Simulation summary

1. CH₃CH* + O* → CH₂CH* + OH* on Mo(111): RPBE//rev-vdW-DF2 (remark: not checked against measurements) ΔrE for separately adsorbed species 0.10 eV
2. amorphous InGaZnO4 of low density (4.75 g/cm³), Zn atom (bonded to 4 O; 3.53 Å from the defect) at an O vacancy (charge +2; the missing O was bonded to 3 In and 1 Ga; nearest metals In at 2.0 Å, Ga at 2.2 Å, In at 2.4 Å, In at 2.8 Å and Zn at 3.5 Å): DFT-r2SCAN (remark: such values missed their lab check; a learned potential made the glass) ⁶⁷Zn quadrupole coupling C_Q (eQV_zz/h) -18.0 MHz, asymmetry ηQ of the quadrupole coupling tensor 0.84
3. RuScSi (Pnma, no. 62), geometry optimized at the r²SCAN level, axis convention b < a < c: DFT-PBEsol ballistic conductance per unit area across the (001) plane 0.538 ×10¹⁵ S/m², ballistic conductance per unit area across the (100) plane 0.395 ×10¹⁵ S/m², ballistic conductance per unit area across the (010) plane 0.661 ×10¹⁵ S/m², ballistic conductance per unit area across the (110) plane 0.597 ×10¹⁵ S/m², ballistic conductance per unit area across the (101) plane 0.482 ×10¹⁵ S/m², ballistic conductance per unit area across the (011) plane 0.645 ×10¹⁵ S/m²
4. non-crystalline Ga₂O₃, 13 non-hydroxyl O atoms (those within 4 Å of the defect) at interstitial H (charge +1; as a hydroxyl; nearest metals Ga at 2.4 Å, Ga at 2.6 Å, Ga at 2.6 Å, Ga at 3.1 Å and Ga at 3.4 Å): DFT-r2SCAN (remark: not checked against measurements; a learned potential made the glass; includes a lasting rearrangement of the glass; without the cell's charged background, about 0.2 eV higher per unit of positive charge) average initial-state O 1s core-level binding energy shift relative to the same atoms in the defect-free structure 0.09 eV
5. hydroxylated monoclinic HfO2(-111), with 2.3 terminal OH and 2.3 bridging OH per nm², C atom (in C12H30HfN3; bonded to 3 H and C; one of 6 alike) of the adsorbed product of the step O-H* + Hf(NEt2)4 → O-Hf(NEt2)3* + HNEt2, coverage 0.76 per nm²: HSE06 ΔSCF on r2SCAN+rVV10 geometries (remark: not checked against measurements; the product may have lower forms) core-level C 1s binding-energy shift (relative to C bonded to 3 H and C in gaseous Hf(NEt2)4) -0.31 eV
6. α-cristobalite SiO2(101) with 4.9 single silanols per nm², Cl atom (in Cl3H2HfO3Sn; bonded to Hf; accepting an H bond from O; one of 3 alike) of the adsorbed product of the step Sn-O-H* + HfCl4 → Sn-O-HfCl3* + HCl (earlier: SnCl4 binds at O-H and loses Cl as HCl, then H2O replaces the grafted group's Cl with OH, releasing HCl (three times)), coverage 0.61 per nm²: HSE06 ΔSCF on r2SCAN+rVV10 geometries (remark: not checked against measurements; the product may have lower forms) Cl 2p3/2 binding energy shift relative to Cl bonded to Hf in gas-phase HfCl₄ -1.29 eV
7. B4 OZn, N–Cu defect pair (N_O–Cu_Zn), charge 0, spin 1, about C1 symmetry, nucleus: Zn with 3 O at 1.96 Å and 1 N at 2.06 Å, 3.16 Å from the atom with the most spin: PBEsol on HSE06 geometries (remark: the isotropic part lacks core polarization) ⁶⁷Zn Fermi contact parameter a 5.74 MHz, ⁶⁷Zn anisotropic hyperfine constant b (A∥ = a + 2b) 3.46 MHz
8. clean Si(001)-(2×1), reaction SiH4(g) → SiH3* + H* (dissociative adsorption) at facing atoms of two dimer rows (bare Si and bare Si), A = 2.36 nm² per surface cell: rev-vdW-DF2//r2SCAN+rVV10 (remark: r2SCAN+rVV10 missed its lab check on barriers; a state with two lone dangling bonds may have a lower, spin-polarized form) Ea from the adsorbed state 0.04 eV, saddle-point energy relative to the separated reactants -0.34 eV, reverse activation energy 1.30 eV, max(Ej − Ei) over all states i and later states j of the reaction path 0.04 eV
9. the first intermediate in the aqueous cleavage of the Si-H bond of Si(SiH3)3-H (a cluster model of silicon) by OH⁻ with N(CH3)4⁺, 3 further explicit waters, etchant at 1 mol/L, its parts already together, associative path; at this point: adduct: ωB97M-V/SMD//B3LYP-D4 Si–H(leaving group) Wiberg bond index 0.87, IAO charge on the central Si atom 0.40 e, IAO charge on the leaving H -0.17 e, WBI of the newly formed Si–O bond 0.41
10. a single Ru adatom on monolayer 1T-SnS2: HSE06+D3(BJ)//r2SCAN+rVV10 (remark: the same calculation in r2SCAN+rVV10 missed its lab check on metal adatoms; functionals disagree on its spin) adsorption energy referenced to the isolated gas-phase atom (negative if bound) -4.525 eV
11. Rh (Fm3̄m, no. 225), freestanding 0.76-nm-thick (100)-oriented thin film, thickness: 4 atomic layers, top-side adsorbate: ordered N at 6.9 atoms/nm², temperature: 300 K, transport direction: [001]: PBEsol on rescaled r2SCAN geometries (remark: not checked against measurements; for the clean film: functionals differ widely on its moments) ballistic conductance normalised by that of the bare film for the same transport direction 0.563
12. amorphous Al₂O₃ with 7.2 OH/nm², reaction [C6H6N]* + GaMe3 → Me* + [C6H6N]GaMe2 (GaMe3 = trimethylgallium) at a full inhibitor layer of aniline (bound by aniline + OH* → C6H6N* + H2O; 4.5 per nm²), surface cell area 1.11 nm², p = 10 Pa: transition-state theory on ωB97M-V//r2SCAN+rVV10 (remark: not checked against measurements; from a constrained structure, not a true saddle; one patch of a glass that a learned potential made; the slab has a lower form; with estimated vibrations) log10(r_net / s⁻¹) per site at 150 °C, competing reactions neglected -27.4, log10(r_net / s⁻¹) per site at 250 °C, competing reactions neglected -22.8, log10(r_net / s⁻¹) per site at 350 °C, competing reactions neglected -19.7
13. a shorted capacitor of tetragonal (P4mm) PbTiO3 (001) between SrO-ended SrRuO3(001) electrodes, 17 cation planes thick, ending in TiO2, cubic perovskite SrRuO3 strained to fit the film, abrupt single-domain model, with Hf in place of all the outermost cations at its top interface, polarized toward the top interface: PBEsol with a finer k-mesh on r2SCAN+rVV10 geometries (remark: the same calculation in HSE06 missed its lab check; sensitive to spin; a band edge is near the Fermi level in r2SCAN+rVV10, so carriers may spill into the film) n-type SBH (polarization away from the interface) 1.30 eV, electron Schottky barrier height with polarization pointing toward the interface -0.04 eV, hole Schottky barrier height with polarization pointing away from the interface 0.31 eV, p-type Schottky barrier with polarisation pointing towards the interface 1.65 eV
14. dissociation of SiH(NH₂)⁻ into Si(NH₂) and H⁻ in the gas phase: ωB97M-V//ωB97X-D3(BJ) (remark: not checked against measurements; more diffuse functions might bind the anion more; the ion is at best metastable) ΔE of dissociation at 0 K 2.32 eV
15. interstitial B at the (114)[1-10] symmetric tilt grain boundary in C11b MoSi2, one solute atom per 0.81 nm²: DFT-r2SCAN (remark: not checked against measurements) segregation energy of the most favorable segregation site, with respect to an interstitial site in bulk MoSi₂ (negative for binding) -1.75 eV
16. TiCl₄ adsorbed on a bare TiN(100) slab, molecular adsorption, coverage 0.86 nm⁻²: rev-vdW-DF2 (remark: the same calculation in r2SCAN+rVV10 missed its lab check) adsorbate binding energy Eb (more negative = stronger binding) -3.85 eV
17. the gas-phase reaction RhHBr2 → RhBr + HBr: transition-state theory on ωB97M(2)//PBE0-D3(BJ) (remark: not checked against measurements; the saddle lies below the separated products; the functionals disagree widely; a ground state's spin is unsure; spin-orbit coupling is treated only roughly; the program warned about an electronic state; the products need a change of spin) log10(k∞/s⁻¹) at 200 °C 0.8, log10(k∞/s⁻¹) at 300 °C 3.1, log10(k∞/s⁻¹) at 400 °C 4.6
18. regular Si-Si bond with added 2 H near the interface of SiO2 on Si(001) (model 2), z = 1.9 Å into Si, with z = 0 at interface 1: HISS (remark: one site in one model; one charge is only metastable; the defect moves or rebonds away from this site; the same calculation in HSE06 missed its lab check) trap energy ET − EV for the +2/0 transition, referenced to the Si valence band -0.66 eV, trap energy ET − EV for the +1/0 transition, referenced to the Si valence band -1.70 eV
19. β-N₄Si₃, substitutional B on the Si site, charge 0, spin 1/2, about Cs symmetry, nucleus: N with 1 B at 1.74 Å and 2 Si at 1.81 Å, with the most spin: r2SCAN on HSE06 geometries quadrupolar coupling constant CQ for nitrogen-14 2.79 MHz, local spin population from Voronoi analysis 0.676 electrons
20. clean Cu(111), reaction MoO2Cl2 → MoO2Cl* + Cl* at a full inhibitor layer of ethanol (bound by EtOH → C2H5O* + ½ H2; 4.7 per nm²), less one molecule per cell,, surface cell area 1.48 nm², p = 10 Pa: transition-state theory on r2SCAN+rVV10 (remark: not checked against measurements; the inhibitors move aside, over an unknown barrier; with estimated vibrations) Arrhenius parameter Ea for the rate constant from the adsorbed state at 400 °C 0.28 eV, log10 of the frequency factor for reaction of the adsorbed molecule in s⁻¹ at 400 °C 13.2, log10(k/s⁻¹) from the adsorbed state at 400 °C 11.1, log kb (base 10, backward reaction, s⁻¹) at 400 °C 10.2, log10 of the gross forward rate per site in s⁻¹ at 400 °C, not corrected for the reverse reaction 4.2
21. reaction Ru(hfac)* + O* → Ru(CF3C(O)CC(CF3)O)* + OH* on Ru(0001), hfac: hexafluoroacetylacetonate: rev-vdW-DF2 (remark: this method puts whole depositions too far uphill) ΔrE for separately adsorbed species 0.50 eV
22. phosphosilicate glass with one P to eight Si (modelled as Si32P4O74), one CO2 molecule, at one cell's lowest site, centred 2.78 Å from the nearest atom of the undisturbed glass, closest contact C to O 2.82 Å, at rest: r2SCAN+rVV10 (remark: the glass is a bond-switching model) harmonic wavenumber ν̃ of the 7th highest guest mode in a rigid glass matrix 70 cm^-1, harmonic wavenumber ν̃ of the 8th highest guest mode in a rigid glass matrix 50 cm^-1, harmonic wavenumber ν̃ of the 9th highest guest mode in a rigid glass matrix 30 cm^-1
23. vacant O site in amorphous In–Ga–Zn oxide (In:Ga:Zn = 1:1:2), 162-atom model no. 4: DD-PBE0 (remark: a learned potential made the glass; not checked against measurements) energy separation EC − ET for the +2/0 transition between the lowest-energy sites of the two charge states 0.52 eV
24. interstitial H in a stack of orthorhombic Hf0.5Zr0.5O2 between TiN(111) electrodes, 2.6 Å inside the electrode from interface 1, 6.3×10¹³ per cm²: DFT-HSE06 (remark: one site in one model; run without spin; not checked against measurements) defect formation energy at the electrode Fermi level, referenced to H₂ molecules 2.08 eV
25. fragmentation of CrF into chromium and fluorine atoms in the vapor phase: B2GP-PLYP-D3(BJ)//ωB97X-D3(BJ) (remark: not checked against measurements) 0 K bond dissociation energy 4.83 eV
26. initially bare bixbyite In2O3(111), after replacing 5.1 O per nm² by 2 Cl each, reaction O(surface) + Cl2(g) → 2 Cl(surface) + 1/2 O2(g), 1.78 nm² cell: RPBE//r2SCAN+rVV10 (remark: not checked against measurements; a rebuilt layer, which a real surface needn't reach) coverage-averaged reaction energy, 0 → this coverage -0.55 eV
27. Σ5 (001) twist grain boundary in fluorite CoSi2: DFT-PBEsol (remark: not checked against measurements; may include another fault beside the boundary; a lower structure may exist) grain boundary energy 1.176 J m-2
28. gaseous Au(PF3), name: (trifluorophosphine)gold: ωB97M-V//ωB97X-D3(BJ) (remark: not checked against measurements) IE_v 7.31 eV, adiabatic IE 7.12 eV, vertical electron affinity 0.92 eV, AEA 1.90 eV
29. the product complex of the gas-phase abstraction RhF6 + CH3 → RhF5 + CH3F, triplet: ωB97X-D3(BJ) Rh-F bond length (bond that breaks during the reaction) 2.12 Å, Mayer bond order (MBO) of the Rh–F bond cleaved during the reaction 0.27, d(C–F) for the bond formed by the reaction 1.44 Å, MBO of the C–F bond that forms in the reaction 0.71
30. gas-phase ion-pair formation e⁻ + AlMe2(OH2) → AlMe(OH2)⁺ + CH3⁻ + e⁻: PBE0-D3(BJ)//ωB97X-D3(BJ) (remark: not checked against measurements) thermodynamic energy threshold E_thr at 0 K 8.67 eV
31. amorphous 1:3:2 indium-gallium-zinc oxide, O atom (bonded to 1 In, 1 Ga and 1 Zn at 1.82 to 2.16 Å), undefected host, quenched structure no. 3: HSE06 on r2SCAN geometries (remark: such values missed their lab check; a learned potential made the glass) ¹⁷O quadrupole coupling C_Q (eQV_zz/h) 5.00 MHz
32. aqueous [Hf(C6H5O7)(OH)3]²⁻, distorted octahedral, singlet, ligand bound by 1 alcohol OH and 2 carboxyl O, protonated at coordinated alcohol O; ligand, in any protonation state: citrate: B3LYP-D4/C-PCM with no outer waters largest harmonic vibrational wave number ν̃ 3846 cm^-1